Simulation summary

HfGe3Si2N8 in R3m, no. 160
functional: r²SCAN
volume: 10.0 Å^3/atom

Mo2C in R-3m
functional: LDA
volume: 12.0 Å^3/atom

IrAlF6 in R-3, no. 148
functional: r²SCAN
volume: 11.3 Å^3/atom

ZnC4H4Se2S2 in C2, no. 5
functional: GGA-PBEsol
volume: 17.3 Å^3/atom

Al2GaSb3 in C222, no. 21
functional: GGA-PBEsol
volume: 29.1 Å^3/atom

barium oxide in P6_3/mmc, no. 194
functional: HSE
volume: 24.7 Å^3/atom

TaV2Si6 in C222
functional: r²SCAN
volume: 13.2 Å^3/atom

Sn5PbTe6 in C2/m, no. 12
functional: PET-MAD-S 1.6 (machine-learned potential)
volume: 33.0 Å^3/atom